In₀.₃₁₂₅Ga₀.₆₈₇₅As₀.₀₆₂₅Sb₀.₉₃₇₅/In₀.₇₅Al₀.₂₅As interface on a (001) InAs substrate by HSE06 + SOC => electron barrier from the first layer into the second -0.409 eV, hole barrier from the first layer into the second 0.763 eV, calculated first layer's gap 0.319 eV, calculated second layer's gap 0.674 eV
Ba₂PbO₄(001) covered by AlGaAs₂(100) [zincblende (110)] by r2SCAN+rVV10 with HSE06 band edges => valence offset (film less substrate) 1.52 eV, conduction offset (film less substrate) 0.86 eV
Fd-3m MgAl2O4(100) on Fm-3m VN(100) by r2SCAN+rVV10 (remark: this method missed its lab check) => static permittivity of the film's bulk crystal along the normal 7.88, electronic permittivity of the film's bulk crystal along the normal 2.94
MoC(101̄0)/RbErO₂(0001) junction by r2SCAN+rVV10 (remark: this method failed a lab check: work of separation) => work of separation 0.59 J/m²
BiF₃(010) covered by KAuO₂(011) by r2SCAN+rVV10 with HSE06 band edges => valence offset (film less substrate) 1.95 eV
AlGa₃N₄(010) [wurtzite (11-20)] covered by rhombohedral Ga₂O₃(011̄2) by r2SCAN+rVV10 with HSE06 band edges => valence offset (film less substrate) -1.28 eV, conduction offset (film less substrate) -0.38 eV
PtSi on Si(110), with segregated Au by r²SCAN => interface energy 0.70 J/m²
amorphous HfSrO3 on GaN by r2SCAN with hybrid band edges (remark: a learned potential made the glass) => hole barrier 0.778 eV
La0.5Bi0.5Al0.5Sc0.5O3/SrZr0.5Ti0.5O3 on SrZr0.5Ti0.5O3(001) by a dielectric-dependent hybrid + SOC => hole barrier from the first layer into the second 0.634 eV, calculated first layer's gap 3.960 eV, calculated second layer's gap 4.598 eV
I-42d AgAlTe2(101) on F-43m YNiBi(110) by r2SCAN+rVV10 with HSE06 band edges => valence offset (film less substrate) -1.13 eV, conduction offset (film less substrate) 0.61 eV
ZnO(0001)A/BP(111)B junction by r2SCAN+rVV10 => work of separation 3.81 J/m², shortest distance across 1.51 Å, interface dipole -2.03 eV
TiC(100)/MgCl₂(0001) stack by r2SCAN+rVV10 with HSE06 band edges (remark: this method failed a lab check: a barrier's change between two metals on one substrate) => electron barrier 2.10 eV, hole barrier 4.90 eV
Cu(111)/Ca₃PN(110) junction by r2SCAN+rVV10 => shortest distance across 2.69 Å, interface dipole 2.65 eV
SnS on arsenene by r2SCAN+rVV10 with HSE06 band edges => electron barrier from the lower sheet into the upper 0.542 eV
CdZnTe₂(112) [zincblende (110)] covered by ZnTe(110) by HSE06 (remark: not checked against measurements) => valence offset (film less substrate) -0.01 eV, conduction offset (film less substrate) 0.49 eV
Sr(001) in contact with C(001) (diamond type) by r2SCAN+rVV10 with HSE06 band edges => electron barrier 3.97 eV
F-43m GaSb(110) on P-4m2 AlInAs2(112) [zincblende (110)], fit 2 by r2SCAN+rVV10 with HSE06 band edges (remark: not checked against measurements) => valence offset (film less substrate) 0.87 eV, conduction offset (film less substrate) 0.08 eV
P63/mmc ZrNi3(10-10) on Pna21 ZnGeN2(100) by r2SCAN+rVV10 with HSE06 band edges (remark: this method failed a lab check: a barrier's change between two metals on one substrate) => electron barrier 1.64 eV, hole barrier 1.63 eV
Pt₂Si(100)/LaP(100) stack by r2SCAN+rVV10 with HSE06 band edges (remark: this method failed a lab check: a barrier's change between two metals on one substrate) => electron barrier -0.30 eV, hole barrier 0.38 eV
Sb₂Te(0001)/Ru₇B₃(0001) junction by r2SCAN+rVV10 => work of separation 3.00 J/m², shortest distance across 2.64 Å, contact potential -0.38 eV
CrB₄(101)/LaCuO₂(011̄2) junction by r2SCAN+rVV10 => shortest distance across 1.47 Å, interface dipole 2.32 eV
P63/mmc Cr2AlC(0001) on Fm-3m ZrO2(111) by r2SCAN+rVV10 (remark: this method failed a lab check: work of separation) => work of separation 2.20 J/m²
P42/mnm TaO2(110) on P63/mmc VP(10-10) by r2SCAN+rVV10 => work of separation 1.31 J/m², shortest distance across 1.66 Å, contact potential -0.33 eV
largely disordered PbTa on amorphous ZrO2 with 7 O/nm² between them by r2SCAN with HSE06 band edges (remark: a learned potential made the glass; doubtful) => hole barrier 3.57 eV